DFT results

Ga$_2$SrTe$_4$ in Cccm, neutral Sr-site vacancy, 28-atom cell, from the pure elements by optB88-vdW (remark: doubtful: it includes the strain energy of another functional's geometry) -> defect formation energy 5.4 eV
Cd3HgZn2Te6 in Pm, neutral Zn vacancy (site 2 of 2), 24-atom cell, from the pure elements by SevenNet-l3i5 (machine-learned potential) -> defect formation energy 1.4 eV
kingstonite (Rh$_3$S$_4$), neutral S-site vacancy (site 1 of 4), 42-atom cell, S-rich by hybrid DFT (HSE06) (remark: doubtful: it includes the strain energy of another functional's geometry) -> defect formation energy 2.9 eV
FeLaMnSi$_2$ in I-4m2, neutral Fe-on-Si antisite, 25-atom cell, from the pure elements by hybrid DFT (HSE06) (remark: doubtful: it includes the strain energy of another functional's geometry) -> defect formation energy 2.1 eV
AsBi$_3$Se$_2$ in C2/c, neutral Se-site vacancy (site 2 of 2), 36-atom cell, from the pure elements by DFT (r2SCAN) (remark: doubtful: the cells may differ in a second way, such as a distortion that only some of them made, so their differences needn't come from the stated change) -> defect formation energy -0.5 eV
TaNb7AsP7 in P2, neutral As-on-Nb antisite (site 3 of 5), 32-atom cell, from the pure elements by hybrid DFT (HSE06) (remark: doubtful: it includes the strain energy of another functional's geometry) -> defect formation energy 4.8 eV
PSb$_3$Te$_4$Y$_8$ in R-3m, neutral Sb-site vacancy, 32-atom cell, from the pure elements by SOGGA (remark: doubtful: it includes the strain energy of another functional's geometry) -> defect formation energy 3.5 eV
Cd$_4$S$_5$TeZn$_2$ in P3m1, neutral Zn-site vacancy (next to 4 S), 36-atom cell, from the pure elements by DFT (r2SCAN) -> defect formation energy 4.0 eV
PtS$_2$Se$_2$Ta in P3m1, neutral Pt-on-Ta antisite, 24-atom cell, from the pure elements by r2SCAN+SOC (remark: doubtful: it includes the strain energy of another functional's geometry) -> defect formation energy 2.4 eV
K$_2$O$_6$RuTi in Fm-3m, neutral K-site vacancy, 40-atom cell, from the pure elements by PET-MAD-S 1.6 (machine-learned potential) -> defect formation energy 4.1 eV
LuNbO$_8$Si$_2$ in I-4, neutral Si-site vacancy (site 2 of 2), 48-atom cell, from the pure elements by hybrid DFT (HSE06) (remark: doubtful: it includes the strain energy of another functional's geometry) -> defect formation energy 14.2 eV
MgPt$_2$Y in Fm-3m, neutral Y-on-Pt antisite, 32-atom cell, from the pure elements by r2SCAN+D3(BJ)+SOC (remark: doubtful: it includes the strain energy of another functional's geometry) -> defect formation energy 1.9 eV